RPBE-D3//r2SCAN+rVV10 run on methanol molecule adsorbed on the clean (111) surface of Cu2O, molecular adsorption, coverage 0.81 nm⁻² finished: adsorption energy (negative if bound) = -1.09 eV
optB88-vdW//r2SCAN+rVV10 run on 4H-SiC(0001), with one H on each top Si atom, reaction Si-H* + SiMe3(NMe2) → Si-NMe2* + SiHMe3 (SiMe3(NMe2) = (dimethylamino)trimethylsilane), 0.98 nm² cell (remark: r2SCAN+rVV10 missed its lab check on barriers; on the hexagonally stacked one of this polytype's two terraces) finished: activation barrier (from the adsorbed state) = 3.43 eV, transition-state energy (relative to the separated reactants) = 2.85 eV
rev-vdW-DF2 run on the reaction CHCHO* → CHCO* + H* on Cu(111) (remark: this method missed its lab check) finished: activation barrier from the adsorbed reactant = 0.98 eV
r2SCAN+rVV10 run on P42/nmc-phase Hf0.5Zr0.5O2 (tetragonal), Hf16Zr16O64 SQS supercell, one configuration, matched to the polar phase's (111) plane at -3% biaxial strain, own lowest-energy orientation (remark: the tetragonal cell is distorted, and is tetragonal only on average) finished: volume per cation site = 34.77 Å³, mean in-plane stress (positive if tensile) = 2.7 GPa
r2SCAN+rVV10 run on pyrrole adsorbed on a free monolayer of MoS2, coverage 0.72 per nm², intact (remark: not checked against measurements) finished: adsorption energy (negative if bound) = -0.49 eV
r2SCAN-D4//ωB97X-D3(BJ) run on gaseous RhOI2, name: diiodooxorhodium (remark: not checked against measurements) finished: vertical ionization energy = 8.82 eV, adiabatic ionization energy (the cation is rearranged) = 9.81 eV, adiabatic electron affinity = 3.21 eV
r²SCAN run on non-crystalline In–Ga–Zn oxide with [In]:[Ga]:[Zn] = 2:2:1, In atom (bonded to 5 O; to 6 O without the defect; 3.17 Å from the defect) at interstitial H (charge -1; as a hydroxyl; nearest metals Ga at 2.6 Å, In at 2.6 Å, Ga at 2.6 Å, In at 2.7 Å and Ga at 3.1 Å) (remark: not checked against measurements; a learned potential made the glass; it may ionize in a larger cell; metals trap two of the electrons, and in HSE06 such forms are almost never as stable as charge +1; without the cell's charged background, about 0.2 eV higher per unit of positive charge; with the core hole its sign may differ) finished: initial-state In 1s binding-energy shift (relative to its element's mean in the defect-free film) = 0.39 eV, initial-state In 1s binding-energy shift (relative to the same atom without the defect) = 0.44 eV
ωB97M-V//ωB97X-D3(BJ) run on the gas-phase dissociative electron attachment e⁻ + WO2(OiPr)2 → WO(OiPr)2⁻ + O (remark: not checked against measurements) finished: thermochemical threshold energy at 0 K = 6.32 eV